Computed values

- AgP3O8 (space group C2/m), copper-on-silver substitution (CuAg), 1 in 4: DFT-HSE06 computed width of the largest electronic gap close to E_F 4.010 eV, computed occupied-unoccupied gap 4.010 eV